First-principles data

| Compound | Case | Method | Remark | Initial-state O 1s binding-energy shift (relative to its element's mean in the defect-free film) [eV] | Initial-state O 1s binding-energy shift (relative to the same atom without the defect) [eV] |
|---|---|---|---|---|---|
| amorphous InGaZnO4 (cooled at 3 K/ps) | O atom (bonded to 1 In, 1 Ga and 2 Zn; 3.88 Å from the defect) at interstitial H (charge +1; as a hydroxyl; nearest metals Zn at 2.4 Å, Zn at 2.5 Å, In at 2.7 Å, Ga at 2.7 Å and Zn at 2.8 Å) | DFT-r2SCAN | not checked against measurements; a learned potential made the glass; includes a lasting rearrangement of the glass; without the cell's charged background, about 0.2 eV higher per unit of positive charge; with the core hole its sign may differ | 0.80 | 0.00 |